Calculated properties

dangling bond on a silicon atom with two Si and one O nearest neighbors, in the vicinity of the interface of the Si(001)/SiO2/Al2O3 stack (0.5 Å into the Si from interface 1, the upper (001) face of Si against SiO2, total charge 0, reaction: Si• + H2 → Si-H + H) was studied in LC-ωPBE + transition-state theory with a kT/h prefactor (remark: one path at one site in one model; the released atom ends up bonded, not free; the same calculation in HSE06 missed its lab check), where its base-10 logarithm of the zero-point-corrected forward rate in s⁻¹ at 125 °C equals 4.1, its base-10 logarithm of the zero-point-corrected forward rate in s⁻¹ at 400 °C equals 7.9, its zero-point-corrected log10 of the reverse reaction rate in s⁻¹ at 125 °C equals 6.2 and its zero-point-corrected log10 of the reverse reaction rate in s⁻¹ at 400 °C equals 9.2.
Within CCSD(T)//ωB97X-D3(BJ), bond scission in a free FeBr2(CO)2 molecule to form FeBr2(CO) and CO (remark: not checked against measurements) is found to have a D_0 of 0.61 eV.
Within PBEsol on HSE06 geometries, Ti incorporated on the Mg sublattice adjacent to a vacancy on the Mg sublattice in rock salt magnesium monoxide (charge +1, spin 1/2, about Cs symmetry, nucleus: Mg with 6 O at 2.01 to 2.23 Å, 2.23 Å from the atom with the most spin) (remark: HSE06, which gave the structure, may spread the hole too far) is found to have an e²qQ/h for ²⁵Mg of 2.45 MHz and a Voronoi spin population of the atom of 0.005 electrons.
monoclinic P21/c HfO2 co-doped with Y (9.38%) and V (9.38%) on the cation sublattice (unstressed, disorder represented by a single Hf26Y3V3O64 quasirandom cell) was studied in GGA-PBEsol (remark: not checked against measurements), where its total energy relative to the ferroelectric orthorhombic phase (Pca21) equals -30.6 meV per formula unit.
Within DD-PBE0 on HSE06 geometries, Au incorporated on the Ga sublattice in wurtzite gallium mononitride [P63mc] (charge 0, spin 1, about Cs symmetry, nucleus: Au with 4 N at 2.12 to 2.20 Å, part of the defect and with the most spin) (remark: the ground state is unsure) is found to have a Voronoi spin population of the atom of 0.625 electrons.
Ca on Al's site next to S on N's site in wurtzite AlN [P63mc] (in its lowest form at each charge) was studied in DD-r2SCAN (remark: not checked against measurements), where its P_min (q = 0), lowest principal value of the elastic dipole tensor P_ij (P > 0 for expansion) equals 25.7 eV, its intermediate eigenvalue of the elastic dipole tensor in charge state 0 (positive for lattice expansion) equals 37.3 eV and its maximum eigenvalue of the elastic dipole tensor P_ij for q = 0 (positive = expansive) equals 37.3 eV.
Within r2SCAN on r2SCAN+rVV10 geometries, a C atom (bonded to 3 H and Al, and to Hf of the surface) of intact adsorbed AlHMe2 on hydroxylated (-111) face of monoclinic-phase HfO2 bearing 2.3 terminal and 2.3 bridging OH groups per square nanometer (at a coverage of 0.76/nm²) (remark: a bond of the surface opens) is found to have a net Bader charge of the carbon atom in the ground state of -0.71 e, a Bader charge of C with the core hole (hole charge included) of -1.37 e and a gain in QTAIM electron population of the adsorbate due to the core hole (exaggerates the charge transfer) of 0.19.
Pt incorporated on the Zn sublattice in MgZn7Se8 [F-43m] (chemically ordered alloy, 4b site, 4 Se neighbors, mean bond length 2.47 Å) was studied in r²SCAN (remark: this charge state isn't settled), where its nearest-neighbour Pt–Se distance, charge state +1 equals 2.50 Å and its platinum displacement from the lattice site in the +1 charge state equals 0.03 Å.
oxygen interstitial defect in amorphous In-Ga-Zn oxide of metal composition In:Ga:Zn = 3:2:1 (in the -1 charge state, O bonding to Ga, Ga and In at 1.91, 2.27 and 2.30 Å, respectively) was studied in r²SCAN (remark: a learned potential made the glass), where its Bader charge q_Bader of that O equals -1.00 e.
the bond-breaking step MoO2I2* → MoO2I* + I* on iodine-precovered molybdenum (321), 5.4 I nm⁻² (A = 1.11 nm²) was studied in harmonic transition-state theory on RPBE//rev-vdW-DF2 (remark: the saddle has no imaginary mode on a rigid slab; the layer rearranges into a higher form than its reference, and a lower one may exist; may be too fast, as any rise to the separated fragments isn't counted), where its base-10 logarithm of the reaction probability per incident gas molecule at 300 °C, if not blocked by the layer equals -10.4.
Pd on Ge's site in Ge4SeS3 [P-1] (an ordered alloy, on the 2i site with 2 S + 1 Se neighbours at a mean 2.48 Å) was studied in HSE (remark: less sure for a partly filled d or f shell), where its acceptor ionization energy (0/−) equals 0.68 eV, its (0/−) thermodynamic transition level below the conduction band edge equals 0.96 eV, its (−/2−) thermodynamic transition level above the valence band edge equals 0.95 eV and its (−/2−) thermodynamic transition level below the conduction band edge equals 0.69 eV.
Within optB88-vdW//rev-vdW-DF2, Co/Si-terminated CoSi2(110) with adsorbed SiCl2F2 (remark: the same calculation in rev-vdW-DF2 missed its lab check on binding energies) is found to have a harmonic free energy of adsorption at 10 Pa and 200 °C of 0.76 eV, a harmonic free energy of adsorption at 10 Pa and 300 °C of 1.00 eV and a harmonic free energy of adsorption at 10 Pa and 400 °C of 1.23 eV.
Substitutional S adjacent to H at an interstitial site in c-elemental silicon (charge 0, spin 1/2, about C3v symmetry, nucleus: S with 3 Si at 2.33 to 2.34 Å, part of the defect, 2.33 Å from the atom with the most spin) was studied in PBEsol on HSE06 geometries (remark: the cell is far too small for this state; the isotropic part lacks core polarization), where its A_iso(³³S) equals 128 MHz and its anisotropic ³³S hyperfine parameter b (A∥ = a + 2b) equals 1.55 MHz.
Within r2SCAN+rVV10//rev-vdW-DF2, the reaction Rh(Cp)* + O* → Rh* + cyclo[CH(O)CHCHCHCH]* on Rh(100) (remark: the same calculation in rev-vdW-DF2 missed its lab check) is found to have a barrier height from the separately adsorbed reactants of 1.93 eV.
Within ωB97M-V/SMD//B3LYP-D4, the fourth transition state in the aqueous cleavage of the Si-Sb bond of SiF3-SbH2 (a cluster model of antimony-doped silicon) by F⁻ (3 further explicit waters, etchant at 1 mol/L, associative path; at this point: H transfer) is found to have an IAO-derived charge of the silicon center of 2.07 e and an IAO-derived partial atomic charge on the Sb being displaced of -0.32 e.
the reaction Ru(C6H6)(tmm)* → Ru(tmm)* + C6H6* on Ru(0001) precovered with 10.1 O per nm² (1.59 nm² cell, tmm: trimethylenemethane) was studied in harmonic transition-state theory on RPBE//rev-vdW-DF2 (remark: the path may rise further; only an estimate, as no saddle converged; may be too fast, as any rise to the separated fragments isn't counted; the reactant is unbound in this method, so this means little), where its base-10 logarithm of the forward reaction rate constant in s⁻¹ at 200 °C equals 7.6, its base-10 logarithm of the forward reaction rate constant in s⁻¹ at 300 °C equals 8.6 and its base-10 logarithm of the forward reaction rate constant in s⁻¹ at 400 °C equals 9.2.